1. α-aluminum fluoride (space group R3̄c), chromium in an interstitial position (Crᵢ): HSE06 (remark: the guest may have taken a host atom's site) r_min(Cr–F), charge state q = +3 1.83 Å, r_min(Cr–F), charge state q = -1 2.05 Å, r_min(Cr–F), charge state q = -2 2.06 Å